inverse perovskite Ca3SnO, -1.5% axial strain in the [111] direction by MACE-MPA-0 (machine-learned potential) -> strain energy E_s 2.040 meV atom⁻¹, uniaxial stress (tension positive) -1.882 GPa
PtFe15 (#221), -0.5% axial strain in the [001] direction by MACE-MPA-0 (machine-learned potential) -> strain energy E_s 0.135 meV atom⁻¹, uniaxial stress (tension positive) -0.719 GPa
YAuOS (#67), under biaxial strain of +1% in the (001) plane by DFT-r2SCAN -> strain energy E_s 1.648 meV atom⁻¹, mean biaxial stress (tension positive) 1.570 GPa
Ga6TeSe2S3 (#156), uniaxially strained by +1.5% along [1-100], zero transverse strain by BEEF-vdW (remark: doubtful: the cells may differ in a second way, such as a distortion that only some of them made, so their differences needn't come from the stated change) -> strain energy E_s 1.113 meV atom⁻¹